compound & symmetry & system & method & remark & defect formation enthalpy ΔH$_f$ [eV] \\
\hline
orthorhombic AgSr$_2$Ge$_3$ & No. 69 & neutral Ag monovacancy (V$_\text{Ag}$), silver-rich environment & r²SCAN & - & 0.50 \\
monoclinic Ir$_2$Ca$_2$Si & No. 15 & neutral Ir monovacancy (V$_\text{Ir}$), iridium-rich environment & r²SCAN & - & 2.49 \\
cubic Rh$_3$Ti & No. 221 & neutral Ti monovacancy (V$_\text{Ti}$), titanium-rich environment & r²SCAN & - & 4.83 \\
trigonal Dy$_2$O$_2$S & No. 164 & neutral S monovacancy (V$_\text{S}$), sulfur-rich environment & r²SCAN & - & 5.16 \\
La4Cu6MnS10 & P-1 & neutral S vacancy, site 2i at 0.18 0.69 0.92, S-rich & r²SCAN & - & 2.82 \\
tetragonal ErSF & No. 129 & neutral Er monovacancy (V$_\text{Er}$), erbium-rich environment & r²SCAN & - & 9.49 \\
tetragonal V$_3$B$_2$ & No. 127 & neutral B monovacancy (v$_\text{B}$), boron-rich environment & r²SCAN & - & 3.57 \\
rhombohedral CuCo$_8$Hf$_3$ & No. 160 & neutral Co monovacancy (V$_\text{Co}$), 9b lattice site, (x, y, z) = (0.17, 0.83, 0.9), Co-rich chemical potential limit & r²SCAN & - & 1.58 \\
orthorhombic AlCr$_4$B$_6$ & No. 65 & neutral Cr monovacancy (V$_\text{Cr}$), 4i site at (0, 0.31, 0), Cr-rich conditions & r²SCAN & - & 1.71 \\
AgZn2AlSe4 & I-42m & neutral Ag vacancy, Ag-rich & r²SCAN & - & 1.03 \\
triclinic C$_2$H$_5$KN$_3$O$_4$PS & No. 2 & neutral C monovacancy (V$_\text{C}$), 2i site at (0.29, 0.5, 0.36), C-rich conditions & r2SCAN+rVV10 & ends as another defect, in which one N atom has moved into the empty site & 3.90 \\
BaPdSi & P213 & neutral Pd vacancy, Pd-rich & r²SCAN & - & 2.63 \\
monoclinic PdGeS$_3$ & No. 12 & neutral Ge monovacancy (V$_\text{Ge}$), germanium-rich environment & r2SCAN+rVV10 & ends as S on Ge's site beside a vacancy of S & 3.46 \\
tetragonal GaInAs$_2$ & No. 122 & neutral Ga monovacancy (V$_\text{Ga}$), gallium-rich environment & r2SCAN+rVV10 & - & 3.58 \\
chalcopyrite AgInSe2 & I-42d & neutral Ag vacancy, Ag-rich & r2SCAN+rVV10 & - & 0.62 \\
YNi2Si & Pnma & neutral Ni vacancy, Ni-rich & r²SCAN & - & 1.29 \\